Calculated properties

Within DFT-HSE06, a vanadium dopant on an In site in c-In2O3 (charge +1, spin 1/2, on the In site with 6 O at a mean 2.19 Å, about C2 symmetry, nucleus: O with 1 V at 1.92 Å and 3 In at 2.26 to 2.31 Å, 1.92 Å from the atom with the most spin, mean of 2 alike) is found to have an isotropic ¹⁷O hyperfine coupling a of 1.70 MHz, an axial ¹⁷O hyperfine coupling b (A∥ = a + 2b) of -4.29 MHz, a quadrupole coupling eQVzz/h of ¹⁷O of 2.43 MHz, a field-gradient asymmetry η of 0.19, a net spin on the atom (in its Voronoi cell) of 0.010 electrons and a net p spin on the atom (in its PAW sphere) of -0.002 electrons. outward transport of phosphorus atoms at the TaSi2 (10-12) facet terminated by silicon (1.0 P atoms/nm², from its most stable site up to 2.15 Å deep to that on the surface) was studied in RPBE + harmonic transition-state theory on rescaled rev-vdW-DF2 geometries and vibrations (remark: not checked against measurements; a host atom moved far off its site; metastable, as a structure with a displaced host atom lies over 1 eV lower; rough, as the saddle is mainly a motion of other atoms), where its log10 of the rate constant in s⁻¹ (200 °C) equals 9.3, its log10 of the rate constant in s⁻¹ (300 °C) equals 9.9 and its log10 of the rate constant in s⁻¹ (400 °C) equals 10.4. Within r2SCAN+rVV10//rev-vdW-DF2, the cleavage of HCOOH* into HCOO* and H* on the (0001) face of ruthenium predosed with 1.9 chd per square nanometre (1.59 nm² cell, chd: 1,3-cyclohexadiene) (remark: not checked against measurements) is found to have a reaction energy (each species adsorbed separately) of -1.53 eV. Within r2SCAN molecular dynamics, the recoil ejection of Cl from the surface of pristine Ge(100) in the p(2×2) buckled-dimer reconstruction after an uptake of 6.3 Cl atoms nm⁻² (kick along the outward normal to the Cl atom, which has 1 Cl-Ge bond to the surface and is outermost, 1.28 nm² cell at 0 K, one trajectory after a recoil of 4.026 eV) is found to have a magnetic moment within the Cl's atomic spheres (at 13.21 fs) of 0.00 μB, a magnetic moment within the Cl's atomic spheres (at 25.29 fs) of 0.00 μB, a magnetic moment within the Cl's atomic spheres (at 43.78 fs) of 0.00 μB, a magnetic moment within the Cl's atomic spheres (at 68.38 fs) of 0.46 μB and a magnetic moment within the Cl's atomic spheres (at 99.64 fs) of 0.51 μB. Within ωB97M-V//ωB97X-D3(BJ), the gas-phase dissociative ionization e⁻ + PH(NEtMe)2 → P(NEtMe)2⁺ + H + 2 e⁻ (remark: not checked against measurements) is found to have a thermochemical threshold energy at 0 K of 8.52 eV. An F atom (in F3Si; bonded to Si) of reacted SiF4 (split into F3Si (on Ta) and F (on Ta)) on pristine tantalum (110) substrate (coverage 0.81 per nm²) was studied in r2SCAN ΔSCF on r2SCAN+rVV10 geometries (remark: its lab check passed, but had no case like this; other products may be lower), where its core-level F 1s binding energy (from the Fermi level, calibrated to one measured line) equals 685.92 eV. Within HISS, a vanadium dopant on a La site in hexagonal La2O3 [P-3m1] (net spin 1 μB at charge +3 and 0 μB at charge +2) (remark: such values missed their lab check) is found to have a vertical emission energy if radiative (electron capture at charge +3) of 3.59 eV. Within DFT-r2SCAN, diffusion of the pair of substitutional Ru and a vacancy on Al sites along the Σ5 (310)[001] symmetric tilt grain boundary in CsCl-type IrAl (remark: not checked against measurements; not relaxed in its magnetic state) is found to have a segregation energy from the same defect in bulk IrAl (negative if bound) of -0.92 eV. an interstitial Ca atom in phosphosilicate glass with P/Si ratio 1/8 (charge 0, mean over cells' lowest sites) was studied in DFT-r2SCAN (remark: this method missed its lab check; the glass is a bond-switching model), where its distance from Ca to its nearest atom equals 2.19 Å. Within DFT-r2SCAN, an In atom (neighbours O at 2.05, 2.22, 2.29, 2.36, 2.42 and 2.51 Å; nearest metal Zn at 3.04 Å; 2.57 Å from the defect) with the most spin in its sphere at an O vacancy holding one H (charge 0; as H on metal; the missing O was bonded to 4 In; nearest metals In at 2.1 Å, In at 2.1 Å, In at 2.1 Å, In at 2.6 Å and In at 2.9 Å) in a-In–Ga–Zn–O with cation ratio In:Ga:Zn = 3:2:1 (remark: a learned potential made the glass; it may ionize in a larger cell; this form is never the stable one in HSE06) is found to have a net s spin on the atom (in its PAW sphere) of 0.089 electrons, a net p spin on the atom (in its PAW sphere) of 0.053 electrons and a net d spin on the atom (in its PAW sphere) of 0.008 electrons. 2H-MoS2 (P63/mmc) substitutionally doped with bromine to 7.7×10²⁰ cm⁻³ (2.08% of the sulfur sites) (bulk layered crystal, periodic array of neutral dopants, at the undoped r2SCAN+rVV10 lattice, site symmetry 3m, no spin-orbit coupling) was studied in TASK on r2SCAN+rVV10 geometries (remark: not checked against measurements; another form is close in energy, and other methods may prefer it; its carriers are neither clearly free nor bound), where its energy of the conduction valley at K relative to the valley between Γ and K (undoped host) equals -0.072 eV. Within HISS, N on O's site next to interstitial H in beta-Ga2O3 [C2/m] (on the O site with 3 Ga neighbours at a mean 1.87 Å, net spin 1 μB at charge +1 and 0 μB at charge 0, in a metastable form at charge +1) (remark: one charge is never the lowest (negative U); such values missed their lab check) is found to have an effective phonon energy (charge +1, along the +1/0 configuration coordinate) of 30 meV, a relaxation energy (charge 0, from the geometry of charge +1) of 2.03 eV, a Huang Rhys factor (charge 0, from the geometry of charge +1) of 46, an effective phonon energy (charge 0, along the +1/0 configuration coordinate) of 41 meV and an emission width at 0 K (electron capture at charge +1) of 0.62 eV. Within r2SCAN+rVV10, the polar Pca2₁ phase of HfO2 with 6.25 cat.% Sn ((001) film at +2% biaxial strain, one quasi-random Hf30Sn2O64 cell, uniform polarization reversal with the polar and spacer layers swapping roles) is found to have a volume per cation site (at the transition state) of 34.31 Å³ and a computed band gap (at the transition state) of 4.64 eV. gaseous SiCl3(iPr-amd) (name: trichloro(N,N'-diisopropylacetamidinato)silane) was studied in binary-encounter-Bethe (BEB) theory on G0W0 levels//ωB97X-D3(BJ) (remark: not checked against measurements), where its total electron-impact ionization cross section at 70 eV equals 39.7 Å², its total electron-impact ionization cross section at 100 eV equals 38.4 Å², its total electron-impact ionization cross section at 200 eV equals 30.0 Å², its total electron-impact ionization cross section at 500 eV equals 17.4 Å² and its total electron-impact ionization cross section at 1000 eV equals 10.5 Å². Within harmonic transition-state theory on r2SCAN+rVV10//rev-vdW-DF2, the reaction RhCp(CO)2* → Rh(CO)2* + (Cp)* on Rh(211) precovered with 7.9 O per nm² (1.78 nm² cell) (remark: the same calculation in rev-vdW-DF2 missed its lab check on clean surfaces' barriers; the layer rearranges into a higher form than its reference, and a lower one may exist; the slab's lower magnetic state isn't used; may be too fast, as any rise to the separated fragments isn't counted) is found to have a log10 of the reaction probability per collision from the gas (300 °C, if the layer doesn't block it) of 0.0. Within rev-vdW-DF2, the reaction MoO2* → MoO* + O* on Mo(110) precovered with 7.1 C per nm² (1.12 nm² cell) (remark: this method missed its lab check on clean surfaces' barriers; the surface itself rearranges; the layer has a lower arrangement that the search missed; the search may have missed a lower arrangement of the layer; may include a further rebuilding of the surface) is found to have an activation barrier from the adsorbed reactant of 1.33 eV.